Computed values

When Pt4Ca4Si3Ge (R3, No. 146) is calculated with rev-vdW-DF2 (remark: doubtful: it includes the strain energy of another functional's geometry), the ΔE_mix vs. P213 CaPtSi and P213 CaPtGe is -2.194 meV atom⁻¹.